rearranged amorphous Al₂O₃ with F, one impact of a neutral 25 eV H atom, incidence: normal, impact parameters: 1.32 Å (F, 0.7 Å above origin) and 1.45 Å (Al, 0.5 Å below origin), slab temperature: 0 K, depth origin: topmost host atom, positive downward by r2SCAN molecular dynamics (remark: one trajectory, not a mean; a learned potential made the glass) => ΔPE at 0.1 fs -0.02 eV, ΔPE at 1 fs 0.00 eV, ΔPE at 2 fs 0.11 eV, ΔPE at 2.9 fs 0.45 eV, ΔPE at 3.8 fs 1.01 eV, ΔPE at 4.7 fs 2.09 eV